Computed values

| Compound | Space group | System | Functional | Surface energy σ [J m⁻²] | experimental value |
|---|---|---|---|---|---|
| (11-20) rhombohedral bismuth surface | R-3m | 6.9 Å film | DFT-PBE | 0.37 | Bi (phase not stated): mean surface energy 0.55 J/m² (523 K) |